First-principles data

r2SCAN on HSE06 geometries predicts that a Ge–Sc defect pair (GeZr–ScZr) in m-zirconium(IV) oxide (charge 0, spin 1/2, about C1 symmetry, nucleus: Zr with 7 O at 2.04 to 2.29 Å, 6.73 Å from the atom with the most spin) (remark: a lower, rearranged state exists) has a CQ(⁹¹Zr) of -24.2 MHz and an atomic spin population (Voronoi partitioning) of 0.000 electrons. optB88-vdW on rev-vdW-DF2 geometries predicts that an ordered monolayer of the thiol C6H6S (R-SH → RS* + H*, R = phenyl, H* on a surface anion) on clean AlN(10-10) (2.59 molecules per nm², 2 per cell) (remark: this kind of calculation missed its lab check; such changes were mostly too negative) has a change in work function after coating, taken as the vacuum-level step with band bending neglected of -0.64 eV. r2SCAN meta-GGA gives GaN (wurtzite), Cr content 16.7% of cation sites (stress-free, one quasi-random Ga40Cr8N48 cell, lowest unconstrained path found for polarization reversal in 48 formula units) (remark: not checked against measurements) an energy barrier for polarization reversal of 113.8 meV per formula unit. rev-vdW-DF2 predicts that an ordered monolayer of the amine C8H19N (R-NH2 → RNH2*, R = octyl) on bare Ir(111) substrate (remark: this kind of calculation missed its lab check) has a grafting density giving the lowest per-molecule energy (of 3.93, 4.49 and 5.24) of 3.93 molecules/nm². LAK on r2SCAN geometries gives an O atom (bonded to 4 Zn; 3.12 Å from the defect) at an O vacancy (charge 0; the missing O was bonded to 3 In and 1 Zn; nearest metals In at 1.7 Å, In at 2.2 Å, Zn at 2.3 Å, In at 2.7 Å and Zn at 3.4 Å) in non-crystalline In-Zn oxide of metal composition In:Zn = 2:1 (remark: such values missed their lab check; a learned potential made the glass; it may ionize in a larger cell) a ¹⁷O QCC (C_Q) of 1.82 MHz. DFT (PBEsol) gives the C54 TiSi2(001)/3C-SiC(111) (Si-terminated) coincidence interface with W at a substitutional Ti site (one solute atom per 0.59 nm², matched at 3:7 surface cells, rotated by 10.7°, SiC strained by 1.6% and 1%, with a the shortest axis and c the longest) (remark: the same calculation in r2SCAN missed its lab check; an idealized interface, with no sites tried inside the SiC) a Rice-Wang change in cleavage work per impurity atom (negative when embrittling), impurity left on the TiSi2 side of the cleaved interface of 0.09 eV. r2SCAN+rVV10 predicts that an N atom (bonded to H and 2 C, and to Si of the surface) of intact adsorbed HNMe2 on amorphous SiO2 with 4.1 F per nm² (coverage 0.69 per nm²) (remark: one small patch, and a learned potential made the glass; the surface is metastable, as it has a lower form) has a d(N–H) of 1.02 Å, a d(N–C) of 1.48 Å, a distance from adsorbate N to the bonded surface Si atom of 2.06 Å and a vertical offset Δz from the highest non-H atom of the pre-adsorption surface of 0.3 Å. r2SCAN molecular dynamics predicts that the recoil ejection of GeO from the surface of initially clean Ge(100)-p(2×2) (asymmetric dimers) with 18.8 O/nm² added (kick along the outward normal to the group GeO as a whole with ligands that it shared with its neighbours, which has 3 Ge-O and 1 O-Ge bonds to the surface and whose Ge lies 1.11 Å below the highest atom, 1.28 nm² cell at 0 K, one trajectory after a recoil of 18.21 eV, the departing fragment being the kicked atoms with any ligands that hung on them, less any that have broken away) has a height gained by the departing fragment at t = 8.5 fs of 0.52 Å, a height gained by the departing fragment at t = 17.42 fs of 1.03 Å, a height gained by the departing fragment at t = 27.17 fs of 1.52 Å, a height gained by the departing fragment at t = 38.78 fs of 2.02 Å, a height gained by the departing fragment at t = 52.98 fs of 2.51 Å and a height gained by the departing fragment at t = 73.33 fs of 3.01 Å. r2SCAN + Landauer transport gives W solute at the Σ17(410)[001] STGB in fcc Cu (substituting for Cu, 1.26 solute atoms per nm²) (remark: this method missed its lab check on pure metals' clean boundaries; may not be converged) a ΔRA relative to the clean boundary of 0.277 fΩ m², a specific resistance (resistance × area) of 0.406 fΩ m², a mean electron reflection probability of 31.6 % and a G/A (Landauer) of 0.7772 ×10¹⁵ S/m². r2SCAN meta-GGA predicts that an O atom (bonded to 2 In and 2 Ga at 1.89 to 2.28 Å) in non-crystalline In-Ga oxide of metal composition In:Ga = 2:1 (defect-free, quenched sample 3) (remark: such values missed their lab check; a learned potential made the glass; the sign means little, as η is near 1) has a ¹⁷O QCC (C_Q) of -2.60 MHz and an electric field gradient asymmetry parameter of 0.97. RPBE//rev-vdW-DF2 predicts that Mo(NH3)(CO)4* → Mo(NH2)(CO)4* + H* on the Mo/N-terminated β-Mo2N(001) surface (remark: this method puts whole depositions too far uphill; a ligand is bound by another atom than usual) has a ΔrE for separately adsorbed species of -0.49 eV. PBEsol on r2SCAN geometries gives Mg replacing Pt (MgPt) in PtAl2 (platinum dialuminide) (Fm-3m) (remark: not checked against measurements) a solution energy of Mg relative to bulk Mg and bulk Pt of 3.89 eV.